First-principles data

r²SCAN predicts that an O atom (bonded to 1 In and 2 Ga at 1.84 to 2.19 Å) in amorphous In-Ga-Zn oxide (In:Ga:Zn = 3:2:1) (defect-free, quenched sample 6) (remark: such values missed their lab check; a learned potential made the glass) has a C_Q (e²qQ/h) of ¹⁷O of 5.21 MHz and an electric field gradient asymmetry parameter of 0.74.
HSE06 gives extra Si atom at an interstitial site near the SiO$_{2}$/Si$_{3}$N$_{4}$ interface (in a-Si$_{3}$N$_{4}$, 2.3 Å from interface 1, nearest neighbours 2 N (q = +2) and 1 N + 3 Si (q = -2)) (remark: one site in one model; includes a wider rearrangement of the stack; the defect moves or rebonds away from this site; not converged with the cell's size; this method missed its lab check; includes rebonding) an ε$_{vert}$(-1→-2) − E$_{VBM}$(a-Si$_{3}$N$_{4}$) of 4.54 eV, a Franck-Condon shift in the final state of the -1 → -2 charge transition of 1.50 eV, an ε$_{vert}$(-2→-1) − E$_{VBM}$(a-Si$_{3}$N$_{4}$) of 0.65 eV, a Franck-Condon shift in the final state of the -2 → -1 charge transition of 2.39 eV and a configuration coordinate displacement ΔQ for the -1/-2 transition of 12.9 amu^½ Å.